Computed values

compound & symmetry & system & theory & remark & result \\
\hline
ZrPd2 & Fddd, #70 & - & r²SCAN & - & electrical resistivity at 300 K 23.3 μΩ·cm \\
Sn2Ge3 & C2/m & - & PET-OMAD-S (machine-learned potential) & - & cell volume per atom 27.2 Å^3/atom \\
diniobium carbide (Nb2C) & P-3m1, #164 & +2.4% (10-10) biaxial strain & LAK & - & electronic DOS in a window of about ±0.2 eV centered on the Fermi energy 0.288 states/eV per atom; average band velocity magnitude at E_F 3.644 10⁵ m/s; E(ε) − E(0) 17.81 meV/atom; average in-plane stress (tensile positive) 8.856 GPa \\
GaB3N3P & R3m, #160 & - & GW (G0W0@HSE06) & - & theoretical energy band gap 1.25 eV \\
Ta2Mn3Si & R-3m, #166 & - & r2SCAN+rVV10 & - & ΔH_f -0.39 eV atom⁻¹ \\
Hf2TiS3Se3 & R3 & - & HSEsol & - & theoretical energy band gap 0.89 eV \\
LaTiAu2Zn & I-4m2, #119 & - & SevenNet-l3i5 (machine-learned potential) & - & cell volume per atom 21.5 Å^3/atom \\
Tl2NiBr5 & I4mm, #107 & - & GGA-PBEsol & - & max. atomic spin moment m_s 0.643 μB \\
tetraarsenic triselenide (As4Se3) & R-3m, #166 & - & rev-vdW-DF2 & - & bulk modulus B 48 GPa \\
BaCaIrGa & R3m & - & M06-SX & - & theoretical energy band gap 0.00 eV \\
NiAu2F8 & C2/m, #12 & - & HSE & - & total magnetic moment per atom 0.18 μB/atom \\
magnesium selenide (MgSe) & R3m, #160 & - & r2SCAN+rVV10 & - & cell volume per atom 26.0 Å^3/atom \\
YMnCoGe2 & F222, #22 & - & GGA-PBEsol & - & electronic DOS in a window of about ±0.4 eV centered on the Fermi energy 0.828 states/eV per atom; spin polarization near E_F -26.58 %; maximum phonon frequency at Γ (simulation cell) 303.9 1/cm; max. atomic spin moment m_s 2.234 μB \\
Mg5NiO6 & C2/m, #12 & - & r²SCAN & - & cell volume per atom 9.2 Å^3/atom \\
Hf2AgCu & P4/mmm & - & LAK & doubtful: it includes the strain energy of another functional's geometry & ΔH_f 0.16 eV atom⁻¹ \\
CaYIr4 & F-43m, #216 & +3% (001) biaxial strain & GGA-PBEsol & - & lowest zone-centre optic mode frequency (negative when imaginary) 55.36 1/cm \\
NiAs-type MgTe & P63/mmc & +1.5% biaxial strain in the (0001) plane, other dimensions held & PET-MAD-S 1.6 (machine-learned potential) & - & E(ε) − E(0) 4.402 meV/atom; average in-plane stress (tensile positive) 1.741 GPa \\
VMoSi3Ge & Cm, #8 & - & HSE & - & electronic DOS in a window of about ±0.2 eV centered on the Fermi energy 0.282 states/eV per atom \\
Ca3SnSe4 & P4/mmm, #123 & pressure: 0.5 GPa & r²SCAN & - & cell volume per atom 26.3 Å^3/atom \\
Zr4C2SbP & P-6m2, #187 & - & r²SCAN & - & ΔH_f -1.11 eV atom⁻¹ \\
In2Al3As3P2 & Imm2, #44 & pressure: 2 GPa & r²SCAN & - & static relative permittivity 11.1 \\
PtInF6 & C2/m, #12 & - & LDA & doubtful: the average over energy may be far from the value at the Fermi level itself, and can even change the other way & electronic DOS in a window of about ±0.2 eV centered on the Fermi energy 0.620 states/eV per atom \\
CePdAs & P63/mmc, #194 & - & GGA-PBEsol & - & lowest zone-centre optic mode frequency (negative when imaginary) 10.76 1/cm \\
CsKMnF2Cl4 & I-4m2, #119 & - & PBEsol+U & - & total magnetic moment per atom 0.33 μB/atom \\
CdLaYAl & F-43m & - & GGA-PBEsol & - & cell volume per atom 26.0 Å^3/atom \\
TiHfNbC3 & Imm2, #44 & - & GGA-PBEsol & - & lowest zone-centre optic mode frequency (negative when imaginary) 182.1 1/cm; electron-phonon mass enhancement parameter λ 0.488; electron mean free path (EMFP) at room temperature 6.582 nm \\
Hf4W & I4/m, #87 & - & GGA-PBEsol & - & electronic DOS in a window of about ±0.2 eV centered on the Fermi energy 1.218 states/eV per atom \\
AgCu2AsTe4 & I-42m, #121 & -0.8% (001) biaxial strain & PET-OMAD-S (machine-learned potential) & - & E(ε) − E(0) 0.555 meV/atom; average in-plane stress (tensile positive) -0.396 GPa \\
TaNbBi2O10 & Amm2, #38 & - & r²SCAN & - & electron effective mass m* 0.94 m₀ \\
MgCd4S2Se3 & R3m & - & OFR2 & - & theoretical energy band gap 0.99 eV \\
MnSi4 & I4/mmm, #139 & - & AM05 & - & electronic DOS in a window of about ±0.4 eV centered on the Fermi energy 0.563 states/eV per atom; spin polarization near E_F -2.41 %; max. atomic spin moment m_s 0.079 μB \\
LaTiNi2Ge2 & P-3m1, #164 & - & MACE-MPA-0 (machine-learned potential) & - & G_H 54.36 GPa; VRH-averaged elastic modulus E 140.1 GPa; elastic modulus C11 212.1 GPa; elastic modulus C12 80.01 GPa; elastic modulus C13 61.70 GPa; elastic modulus C33 170.5 GPa \\